Simulation summary

Crystal, Symmetry, System, Functional, Remark, dNN(Ca–N) at q = +1 [Å], Displacement of Ca from the lattice site in charge state +1 [Å], dNN(Ca–N) at q = 0 [Å], Displacement of Ca from the lattice site in charge state 0 [Å]
Ta3N5, Cmcm, "Ca on Ta's site, on the 4c site with 6 N neighbours at a mean 2.08 Å", r2SCAN, this charge state isn't settled, 2.32, 0.31, 2.30, 0.27